When CsDyS2 (cesium dysprosium sulfide) in R-3m, no. 166 is calculated with r2SCAN+rVV10, the formation energy is -2.18 eV per atom.

We ran HSE06 hybrid DFT on ZnBeS2 in Cm and found that its electronic permittivity is 5.07, its refractive index is 2.25, its birefringence is 0.026, its reflectance below the gap is 0.148 and its electronic polarisability is 9.26 Å³ per formula unit.